Simulation summary

1. KSnBr3 (potassium tin tribromide) [Cmcm]: DFT (PBEsol) cell volume per atom 32.9 Å³/atom
2. RhAuGa3 [C2/m], (110) face, 8.7 Å film: DFT (r2SCAN) nearest-neighbor distance averaged over all atoms 2.511 angstrom, z_max − z_min of the slab's atomic positions 7.291 angstrom, shortest interatomic distance d_min 2.442 angstrom
3. Fe2Ni5 [C2/m], (100) surface, 10.0 Å film: EAM (force field) specific surface energy 1.99 J/m^2
4. Cs2NaLiTeSe [I212121]: DFT (r2SCAN) Hill shear modulus 8.50 GPa, Young's modulus E in the Hill approximation 21.99 GPa, highest Γ-point phonon frequency of the simulation cell 272.5 cm^-1, mixing energy relative to Cs2NaLiTe2 and Cs2NaLiSe2 in the P-4m2 structure 11.37 meV atom⁻¹, Poisson's ratio (Voigt–Reuss–Hill average) 0.293, longitudinal wave velocity of the polycrystalline aggregate 2.711 km s⁻¹
5. B11 TiAu [P4/nmm], As-for-Ti substitution (As_Ti), 1 in 16: DFT (PBEsol) energy of substitution 0.85 eV
6. SrCaS2O8 [P-3m1], Cl-for-O substitution (Cl_O) (1-fold site), 1 in 24: DFT (r2SCAN) energy of substitution 3.04 eV
7. ordered Sc2Te1.75Se1.25 [Pm]: DFT (r2SCAN) cell volume per atom 24.6 Å³/atom
8. SnGeSe3 [P-31m], free-standing 2D crystal, 1 layer: rev-vdW-DF2 theoretical bandgap energy 0.00 eV
9. In4Ga3P3As4 [Cm], Ti-for-In substitution (Ti_In) (next to 3 As and 1 P), 1 in 12: DFT (r2SCAN) (remark: doubtful: the moment doesn't fit the electron count, so bands are partly filled on this k-mesh) total spin magnetic moment of the cell 0.778 μ_B, maximum atom-resolved spin moment 0.617 μ_B
10. La2SeSTe4, free-standing 2D crystal: DFT (PBEsol) electron work function 4.83 eV
11. Bi2InSbTe6, (010) film, about 10 Å thick (on the ordered crystal's own axes): DFT (LDA) electron work function 4.45 eV
12. Rb2OsF2Cl4 [C2/m], neutral F vacancy, 36-atom cell, from the pure elements: DFT (PBEsol) formation enthalpy 4.55 eV
13. Ag2SbTe2Se [Cm], neutral Se vacancy, 36-atom cell, from the pure elements: hybrid DFT (HSE06) (remark: doubtful: it includes the strain energy of another functional's geometry) formation enthalpy 0.33 eV
14. V2WFe [Fm-3m], (110) face, 10.4 Å film: DFT (PBEsol) specific surface energy 3.19 J/m^2
15. Mn2Fe2PtNi11 [P2/m], Co substituting for Fe, 1 in 4: DFT (r2SCAN) energy of substitution 0.64 eV
16. ScHf2TaC4 [P2/m], neutral Sc-on-Ta antisite, 32-atom cell: hybrid DFT (HSE06) electronic DOS in a window of about ±0.4 eV centered on the Fermi energy 0.173 states/eV per atom
17. NiV2S4 [C2/m], (001) face, 15.6 Å film: DFT (r2SCAN) electronic DOS in a window of about ±0.2 eV centered on the Fermi energy 0.716 states/eV per atom
18. PdAg2F5 [C2/c]: GAM theoretical bandgap energy 0.00 eV
19. Ca4NBiSe [Cmcm], neutral H interstitial (H_i), 28-atom cell, from the pure elements: hybrid DFT (HSE06) (remark: doubtful: it includes the strain energy of another functional's geometry) formation enthalpy 0.92 eV
20. SrCa2Ga [P4/mmm], (110) surface, 7.9 Å film: DFT (r2SCAN) specific surface energy 0.50 J/m^2
21. Ba2LaPd4Sn3 [C222], Sr-for-Ba substitution (Sr_Ba), 1 in 6: DFT (r2SCAN) energy of substitution 0.04 eV
22. chalcopyrite BeGeAs2, Te-for-As substitution (Te_As), 1 in 20: DFT (LDA) (remark: doubtful: it includes the strain energy of another functional's geometry) energy of substitution 1.04 eV
23. CaLa2CBi [P4/mmm]: hybrid DFT (HSE06) heat of formation -0.58 eV atom⁻¹
24. Sn5Ge4Si3 [Cm], neutral Ge vacancy (next to 2 Ge and 2 Si), 36-atom cell: hybrid DFT (HSE06) electronic DOS in a window of about ±0.4 eV centered on the Fermi energy 0.129 states/eV per atom
25. GaAlSeS [P3m1], free-standing 2D crystal, 1 layer: PBEsol+D3 theoretical bandgap energy 2.01 eV
26. SmH2 [Fm-3m]: DFT (PBEsol) theoretical bandgap energy 0.00 eV
27. MgMnSe2O8 [I-4m2], neutral Mg-on-Se antisite (Mg_Se) (site 2 of 2), 36-atom cell: DFT (r2SCAN) (remark: doubtful: two programs disagree under PBEsol) maximum atom-resolved spin moment 4.557 μ_B
28. EuZn [P4/mmm], neutral Eu-on-Zn antisite (Eu_Zn), 32-atom cell, Zn-rich: DFT (PBEsol) formation enthalpy 1.74 eV
29. AlB3N4 [R3m], (11-20) face, 5.4 Å film: HSE12 EA 1.69 eV
30. Ga6P2AsSb3 [P1], neutral Ga interstitial, 24-atom cell: DFT (r2SCAN) theoretical width of the largest electronic gap close to E_F 0.405 eV, theoretical electronic gap between occupied and empty levels 0.000 eV
31. CuBiSeTe [R-3m]: r2SCAN+D3(BJ) cell volume per atom 26.6 Å³/atom
32. La2Pd5Ge2 [P4/mmm], neutral Ge-on-Pd antisite (Ge_Pd) (14-fold site), 36-atom cell, from the pure elements: r2SCAN+SOC (remark: doubtful: it includes the strain energy of another functional's geometry) formation enthalpy 0.79 eV